DFT results

formula, symmetry, method, remark, alloy formation enthalpy from the I4/mmm parent compounds Nb₄N₃ and Ta₄N₃ [meV/atom]
Ta7NbN6, C2/m, TM, doubtful: it includes the strain energy of another functional's geometry, 1.987